Crystal & System & Method & Remark & Quadrupolar coupling C_Q(²H) [MHz] & EFG tensor asymmetry \\
\hline
InGaZnO$_4$ (amorphous, quench rate = 3 K/ps) & H atom (of a hydroxyl; nearest O at 0.976 and 1.93 Å; its O has In at 2.22 Å (which has 6 O), In at 2.25 Å (6 O), Zn at 2.32 Å (5 O)) at interstitial H (charge +1; as a hydroxyl; nearest metals Zn at 2.3 Å, In at 2.7 Å, In at 2.7 Å, In at 2.8 Å and Zn at 3.0 Å) & HSE06 on r²SCAN geometries & such values missed their lab check, which had only other elements; a learned potential made the glass & 0.268 & 0.01 \\